{"formula": "16H polytype of cadmium diiodide", "sg": "P63mc, no. 186", "observed": "CdI2 (CdI2 type, P-3m1): shear modulus = 8.51 GPa (298 K, Hill average from single-crystal constants, Brillouin scattering)", "xc": "r2SCAN+rVV10", "G [GPa]": 9, "tensile modulus [GPa]": 24}
{"formula": "zinc-blende beryllium monosulfide", "case": "temperature: 300, carriers: holes, doping: 19", "xc": "DFT-r2SCAN", "polar optical phonon (POP) fraction of intrinsic hole scattering at room temperature [%]": 62, "1/τ_POP (holes, pure crystal, 300 K) [per ps]": 10.1, "deformation potential constant for holes [eV]": 2.2, "optical dielectric constant (AMSET input)": 4.9, "ε_static as supplied to AMSET": 7.1, "effective polar phonon energy [meV]": 83}
{"formula": "SbSe3Y", "sg": "P21/m, no. 11", "xc": "r2SCAN+rVV10", "cell volume per atom [Å³ per atom]": 28.4}
{"formula": "InScTe3", "sg": "R3m, no. 160", "case": "gap: own", "xc": "r2SCAN with the gap of HSE06, with independent particles", "highest principal refractive index n_max (λ → ∞)": 3.07, "oscillator energy in the single-oscillator model of refractive index dispersion [eV]": 3.5}
{"formula": "Hf2Se3", "sg": "Cc, no. 9", "xc": "r2SCAN+rVV10", "G [GPa]": 48, "tensile modulus [GPa]": 120}
{"formula": "MnPd6Ta", "sg": "P4/mmm, no. 123", "xc": "DFT-r2SCAN", "L*": 82, "CIE a*": 2, "b* value": 0.0, "lowest of the three principal plasma energies [eV]": 2.48, "Ep,mid/Ep,max of the three principal plasma energies": 0.96, "solar-weighted absorptance of a planar surface [%]": 38}
{"formula": "AsBiO6W", "sg": "Amm2, no. 38", "xc": "DFT-HSE06", "formation energy [eV atom⁻¹]": -1.61}
{"formula": "As2O7SrZn", "sg": "P21/c, no. 14", "xc": "DFT-r2SCAN", "lattice thermal conductivity κa at room temperature from r2SCAN BTE calculations [W/m·K]": 2.47, "component of the lattice thermal conductivity tensor along b at room temperature (DFT-r2SCAN, BTE) [W/m·K]": 2.18, "r2SCAN BTE lattice thermal conductivity along c at room temperature [W/m·K]": 2.08, "thermal-conductivity-weighted median phonon mean free path at room temperature from r2SCAN BTE calculations [nm]": 24.9, "isotropic average of the lattice thermal conductivity tensor at room temperature without isotopic disorder (phonon Boltzmann equation, r2SCAN meta-GGA) [W/m·K]": 2.15, "proportion of heat-carrying phonon scattering due to four-phonon interactions in an r2SCAN BTE calculation at room temperature [%]": 7.2}
{"formula": "Ba3ThTe7", "sg": "Imm2", "case": "temperature: 300, carriers: electrons, doping: 19", "xc": "strained cells' stresses (r2SCAN+rVV10)", "longitudinal elastic modulus (AMSET input) [GPa]": 56}
{"formula": "2H-CuScO2", "sg": "P63/mmc", "case": "gap: HSE06, wavelength: 589, thickness: 500", "xc": "r2SCAN with independent particles and HSE06's gap, where absorption reaches 1 per μm", "remark": "by direct transitions alone, 0.08 eV above the indirect gap", "optical absorption edge taken at α = 1 μm⁻¹ [eV]": 3.75}
{"formula": "Al4As4CdS", "sg": "R3m, no. 160", "xc": "DFT-r2SCAN", "formation energy [eV atom⁻¹]": -0.52}
{"formula": "Ca16Zr9Ta7O41N7", "sg": "P1", "xc": "DFT-r2SCAN", "cell volume per atom [Å³ per atom]": 12.7}
{"formula": "SrBi2O6", "sg": "P-31m", "xc": "G0W0@r2SCAN (with r2SCAN's spin-orbit coupling added)", "calculated energy of the minimum direct gap above Eg in G₀W₀ with SO coupling [eV]": 0.21}
{"formula": "InScTe2", "sg": "R-3m, no. 166", "xc": "DFT-r2SCAN", "formation energy [eV atom⁻¹]": -1.00}
{"formula": "cubic thorium(IV) oxide (111) surface", "xc": "DFT-r2SCAN", "surface energy σ [J/m²]": 0.97}
{"formula": "Fe2MnSn3", "sg": "Cmmm, no. 65", "xc": "r2SCAN, with independent particles", "film extinction coefficient at 365 nm": 2.02, "film n at 365 nm": 2.42}